| Compound | Space group | Theory | Remark | Result |
|---|---|---|---|---|
| Sc$_{2}$Ir$_{2}$Ga$_{3}$Ge | Cm | DFT (r2SCAN) | - | electrons per atom (filled shells, Ga 4p) 2.3; band centre from the Fermi level (filled shells, Ga 4p) -3.52 eV; electrons per atom (filled shells, Ge 4s) 1.3; band centre from the Fermi level (filled shells, Ge 4s) -9.37 eV; electrons per atom (filled shells, Ge 4p) 2.9; band centre from the Fermi level (filled shells, Ge 4p) -3.91 eV |
| Zr$_{4}$Co$_{2}$In$_{3}$Ga$_{2}$ | P2/m | DFT (r2SCAN) | - | largest spin moment within a sphere 1.02 μB |
| Fr$_{4}$PdSi$_{2}$O$_{7}$ | P-1 | r2SCAN shifted to the HSE06 gap | - | onset of direct absorption at 1 per μm 4.27 eV; calculated onset above band gap 0.34 eV; onset of direct absorption at 10 per μm 5.18 eV; direct absorption at 589 nm 0.00 per μm; efficiency of an ideal solar cell 0.5 μm thick by direct absorption 0.0 % |
| Sc$_{8}$CAs$_{3}$Se$_{4}$ | R-3m | DFT (r2SCAN) | - | permittivity at 633 nm (ε1) 9.0; permittivity at 633 nm (ε2) 7.2 |
| CuZnSeS | R3m | DFT (r2SCAN) | - | absorption of a small sphere in water (400 to 700 nm) 8.6 μm²/μm³; absorption of a small sphere in water (700 to 1350 nm) 38 μm²/μm³ |
| Li3Y(BO3)2 | P21/c | DFT (r2SCAN) | - | volume 10 Å³ per atom |
| Nb4InGeC2 | P-6m2 | DFT (r2SCAN) | - | quadrupole coupling size (Ge) 66.1 MHz; highest NQR line (Ge) 11.0 MHz; field gradient Vzz (C) 0.00 ×10²¹ V/m² |
| ZrCl$_{3}$ | P6$_{3}$/mcm | r2SCAN+rVV10 | - | permittivity at 633 nm (ε1) 1.9; permittivity at 633 nm (ε2) 0.13 |
| Sc$_{4}$HfRh$_{5}$ | P4/mmm | DFT (r2SCAN) | - | mean Bader basin volume (Sc) 10.2 Å³; mean Bader basin volume (Hf) 12.8 Å³; mean Bader basin volume (Rh) 22.8 Å³ |
| Li$_{3}$Sr$_{2}$MoO$_{6}$ | C2/m | r2SCAN+U shifted to the HSE06 gap | - | refractive index at long wavelengths 1.98; electronic permittivity 3.94; refractive index at 589 nm 2.04; birefringence at long wavelengths 0.086; birefringence at 589 nm 0.068; onset of direct absorption at 1 per μm 2.07 eV |
| CoMn$_{2}$Te$_{4}$ | Fd-3m | DFT (r2SCAN) | - | states at the Fermi level 0.46 per eV per atom |
| Ba$_{2}$Pt$_{4}$Ga$_{3}$Al | P-4m2 | DFT (r2SCAN) | elastically unstable | elastic constant (C11) 127 GPa; elastic constant (C12) 61.9 GPa; elastic constant (C13) 76.4 GPa; elastic constant (C33) 101 GPa; elastic constant (C44) 37.0 GPa; elastic constant (C66) -3.9 GPa |